{"formula": "gaseous LaCl3(NMe3)⁻", "case": "doublet, anion of: trichloro(trimethylamine)lanthanum", "xc": "ωB97X-D3(BJ)", "shortest La–Cl bond length (central atom to ligand) [angstrom]": 2.686, "maximum centre-to-ligand La–Cl distance [angstrom]": 2.712, "distance between the lanthanum and nitrogen atoms [angstrom]": 2.795, "θ_min(Cl–La–Cl) [°]": 105, "largest ∠Cl–La–Cl [°]": 123, "min ∠Cl-La-N [°]": 79}